{"formula": "Na₂SiSeO₆", "sg": "R3, no. 146", "case": "+1.5% biaxial strain in the (11-20) plane", "xc": "HSE06", "calculated minimum vertical band gap [eV]": 5.123, "strain energy [meV atom⁻¹]": 2.829, "mean in-plane stress σ∥ (positive = tensile) [GPa]": 3.132}